Calculated properties

compound	symmetry	case	method	remark	result
ZrHfI₄Cl₂	C2, No. 5	-2% biaxial strain in the (001) plane	r2SCAN+D3(BJ)	doubtful	average DOS within approximately ±0.2 eV of the Fermi level 0.336 states/eV per atom
AlInPAs	P3m1, No. 156	-	DFT (PBEsol)	-	c13 37.13 GPa; c33 140.4 GPa; c44 27.44 GPa; Hill-averaged Poisson ratio 0.290; Vickers hardness H_V from an empirical formula 5.077 GPa; longitudinal sound velocity v_l (polycrystalline) 5.149 km s⁻¹
NiK₄O₄	C2/m, No. 12	no spin	rev-vdW-DF2	-	average DOS within approximately ±0.4 eV of the Fermi level 1.209 states/eV per atom
SrCd4O5	C2/m	-	DFT (PBEsol)	doubtful: the gap is so narrow that the bands may be inverted	average electron effective mass 0.16 m₀